Calculated properties

formula	case	theory	remark	result
O interstitial near the amorphous HfO2/amorphous Al2O3 interface	0.1 Å deep in amorphous Al2O3 measured from interface 2, 0 state with 1 Al, 2 Hf and 1 O neighbours, -2 state with 1 Al and 2 Hf neighbours	DFT (r2SCAN)	one site in one model; a metastable level in HSE06; not converged with the cell's size; the same calculation in HSE06 missed its lab check	Et − Ev (0/-1), a-HfO2 0.98 eV; Et − Ev (-1/-2), a-HfO2 0.83 eV
N on O's site near the interface of amorphous HfO2 on amorphous InGa3Zn2O8	1.1 Å into the amorphous HfO2 from interface 1, at a site bonded to 3 Hf	hybrid DFT (HSE06)	one site in one model; a metastable level; includes a wider rearrangement of the stack; not converged with the cell's size; this method missed its lab check	Et − Ev (+3/+2), a-HfO2 2.23 eV; (+3/+2) charge transition level below the CBM of amorphous HfO2 3.33 eV; Et − Ev (+2/+1), a-InGa3Zn2O8 2.41 eV; (+2/+1) charge transition level below the CBM of amorphous InGa3Zn2O8 0.45 eV; Et − Ev (+2/+1), a-HfO2 1.85 eV; (+2/+1) charge transition level below the CBM of amorphous HfO2 3.70 eV
V_O defect in the interface region of HfO2 on GaAs(110)	at 0.0 Å into GaAs off interface 1, the GaAs (110) upper face bordering HfO2, with bonds to 1 Ga and 1 Hf	hybrid DFT (HSE06)	one site in one model; one charge is only metastable; this method missed its lab check	Et − Ev (+1/0), a-HfO2 3.36 eV; (+1/0) charge transition level below the CBM of amorphous HfO2 2.19 eV
O-deficient site (V_O) with added N close to the a-HfO2/a-SiO2 interface	2.0 Å into the a-HfO2 from interface 1	DFT (r2SCAN)	one site in one model; the glass itself may hold the carrier; the passivant doesn't stay bonded at the defect; a nearby site is lower; a lower state of another sort isn't counted; includes a wider rearrangement of the stack; the same calculation in HSE06 missed its lab check	Et − Ev (+4/+3), a-HfO2 0.54 eV